Calculated properties

Calculations on an In atom (bonded to 5 O at 2.01 to 2.35 Å) in a-InGaZnO$_4$ at a low density of 4.75 g/cm³ (sample 2, generated by quenching, no defect introduced) with LAK on r2SCAN geometries (remark: such values missed their lab check, which had only other elements; a learned potential made the glass) yield a ¹¹⁵In quadrupolar coupling constant C_Q of -188 MHz.